Within optB88-vdW//rev-vdW-DF2, the reaction Rh(acac)(cod)* → Rh(cod)* + acac* on Rh(211) precovered with 11.2 H per nm² (1.78 nm² cell, acac: acetylacetonate, cod: 1,5-cyclooctadiene) (remark: the same calculation in rev-vdW-DF2 missed its lab check on clean surfaces' barriers; any barrier to entering the layer is left out; only an estimate, as no saddle converged) is found to have an energy of the transition state relative to the gas-phase reactant of -2.00 eV.